Simulation summary

With WC, we obtain for Pt2CoAl4 (P4/mmm) a magnetic moment per atom of 0.16 μ_B/atom. Calculations on CrCo2Ge (Fm-3m) ((110)-plane biaxial strain: -4.5%) with LDA yield a magnetic moment per atom of 0.91 μ_B/atom. Calculations on Cs2NaSmCl6 (Fm-3m) with SCAN+rVV10 yield a magnetic moment per atom of 0.50 μ_B/atom. Calculations on VNiCl4I2 (C2/m) with HSE06 yield a magnetic moment per atom of 0.38 μ_B/atom. Calculations on SrVF6 (R-3m) (collinear AFM, moments changing sign from one (10-11) plane to the next) with B3LYP yield a magnetic moment per atom of 0.00 μ_B/atom. With HSE06, we obtain for CoPd4Ni2Cu (P4mm) a magnetic moment per atom of 0.71 μ_B/atom. With HSE06, we obtain for Fe4Co4SiGe3 (Cc) a magnetic moment per atom of 1.31 μ_B/atom. Calculations on NbFeIrNi (Pmmm) ((001) biaxial strain, ε_∥ = -4.5%, ε_⊥ = 0) with SCAN+rVV10 yield a magnetic moment per atom of 0.38 μ_B/atom.